Tl3ClBr2 [Immm] / r2SCAN / formation energy -1.09 eV/atom
Zn3Cd3S2TeSe3 [Pm] / PBEsol / formation energy -0.58 eV/atom